Br2ILa2 (C2/m) was studied in r2SCAN+rVV10, where its per-atom electron population of the occupied La(5d) states equals 2.1, its DOS-weighted average of E − E_F over occupied La 5d states equals -2.73 eV, its per-atom electron population of the occupied La(4f) states equals 0.2, its DOS-weighted average of E − E_F over occupied La 4f states equals -2.32 eV, its per-atom electron population of the occupied I(5p) states equals 5.3 and its DOS-weighted average of E − E_F over occupied I 5p states equals -4.30 eV.
Within r2SCAN+rVV10, the Ca-Au-Bi compound CaAuBi (F-43m) is found to have a per-atom electron population of the occupied Au(5d) states of 9.8, a DOS-weighted average of E − E_F over occupied Au 5d states of -5.28 eV, a per-atom electron population of the occupied Bi(6s) states of 1.9, a DOS-weighted average of E − E_F over occupied Bi 6s states of -11.58 eV, a per-atom electron population of the occupied Bi(6p) states of 4.2 and a DOS-weighted average of E − E_F over occupied Bi 6p states of -3.01 eV.